DFT results

AcHgO6I (space group P312), -1.5% biaxial strain in the (0001) plane; HSE; calculated bandgap 3.20 eV
Ag2TiSeTe2 (space group Cmc2_1, orthorhombic); PET-MAD-S 1.6 (machine-learned potential); V/N 29.5 A^3/atom